First-principles data

LAK ΔSCF on r²SCAN geometries gives an O atom (neighbours Zn at 1.87 Å (which has 4 O), Ga at 1.89 Å (4 O), In at 2.21 Å (6 O); 2.16 Å from the defect) at an O vacancy holding two H (charge 0; as two H on metals; the missing O was bonded to 1 In and 2 Ga; nearest metals Ga at 2.0 Å, Ga at 2.0 Å, In at 2.4 Å, Zn at 2.9 Å and Zn at 3.0 Å) in amorphous InGaZnO₄ (remark: not checked against measurements; a learned potential made the glass) a core-level O 1s binding-energy shift (relative to its element's mean in the defect-free film) of -0.21 eV.
r²SCAN ΔSCF predicts that Sn_Si–Oᵢ in alpha-quartz SiO₂ (charge 0, atom: O with 1 O at 1.52 Å and 1 Sn at 1.97 Å, part of the defect) (remark: such values missed their lab check) has a core-level O 1s binding-energy shift (relative to the perfect crystal) of 0.43 eV, an initial-state part of the O 1s shift (relative to the perfect crystal) of 1.49 eV and a final-state (screening) part of the O 1s shift (relative to the perfect crystal) of -1.06 eV.